## Au3 In2 Pd1 (C2/m), (100)-oriented surface, 5.9 Å film
PBEsol results
nearest-neighbor distance averaged over all atoms: 2.736 Å
extent of the slab's atomic coordinates along the surface normal: 5.203 Å
minimum interatomic distance: 2.673 Å